Simulation summary

Al2 C1 S1 (R-3m), scheme: MBD-FI, parts: layers by HSE06+MBD-FI (on r2SCAN+rVV10's structures) -> interlayer binding energy (HSE06+MBD-FI) 12.2 meV/Å^2